Calculated properties

Q: What does HSE06 give for the C-W pair (C(O)–W(Hf)) in baddeleyite-type hafnium(IV) oxide (charge +1, spin 1/2, on the O site with 4 Hf at a mean 2.20 Å, about C1 symmetry, nucleus: Hf with 6 O at 2.03 to 2.23 Å and 1 C at 2.44 Å, 2.44 Å from the atom with the most spin) (remark: hardly checked against measurements for such a metal; this charge is never the stable one; the isotropic part lacks core polarization)?
A: The ¹⁷⁷Hf HFC principal value Aii (lowest in magnitude) is 31.2 MHz, the ¹⁷⁷Hf HFC principal value Aii (second largest in magnitude) is 32.2 MHz and the principal component of A(¹⁷⁷Hf) with the largest absolute value is 56.0 MHz.